Calculated properties

At the DFT (PBE) level, InVC2 [P3m1] (-1% uniaxial strain along [0001]) (remark: doubtful) shows a near-Fermi-level density of states (DOS, window half-width ≈ 0.2 eV) of 0.306 states/eV per atom. At the DFT (PBE) level, WReSe4 [P-6m2] shows a near-Fermi-level density of states (DOS, window half-width ≈ 0.2 eV) of 0.533 states/eV per atom, a spin polarisation in the vicinity of the Fermi level of 26.14 % and a maximum local spin moment of 0.508 μB. At the DFT (PBEsol) level, tetragonal Ti3NbN4 [I4/mmm, tetragonal] (biaxial ε_∥ = -0.5%, (110) plane) shows a near-Fermi-level density of states (DOS, window half-width ≈ 0.2 eV) of 0.435 states/eV per atom. At the AM05 level, hexagonal TiPdGe [P-62m, hexagonal] (-3% axial strain in the [11-20] direction) shows a near-Fermi-level density of states (DOS, window half-width ≈ 0.2 eV) of 0.511 states/eV per atom. According to WC, omega-phase titanium has a near-Fermi-level density of states (DOS, window half-width ≈ 0.2 eV) of 0.957 states/eV per atom, an average band velocity magnitude at E_F of 2.308 10⁵ m/s and a ΔE vs. HCP of -13.27 meV/atom. According to DFT-LDA, zinc-blende VN [F-43m] has a near-Fermi-level density of states (DOS, window half-width ≈ 0.2 eV) of 0.929 states/eV per atom, an average band velocity magnitude at E_F of 2.523 10⁵ m/s and a maximum local spin moment of 0.000 μB. According to RPBE, Ni3Cu3Sn2 [Pm] (-1.5% uniaxial strain along [001]) has a near-Fermi-level density of states (DOS, window half-width ≈ 0.2 eV) of 0.510 states/eV per atom. According to DFT (PBE), bcc elemental iron [Im-3m, cubic] has a near-Fermi-level density of states (DOS, window half-width ≈ 0.2 eV) of 0.962 states/eV per atom, an average band velocity magnitude at E_F of 3.965 10⁵ m/s, a spin polarisation in the vicinity of the Fermi level of 47.85 %, a Hill-averaged shear modulus G_H of 85.96 GPa, a Hill-averaged Young's modulus of 224.6 GPa and an elastic tensor component C11 of 278.8 GPa. Measurements on it find a shear modulus of 81.6 GPa (bcc), a Young's modulus of 210 GPa (welded) and a C11 of 242 GPa (bcc, extrapolated to 0 K).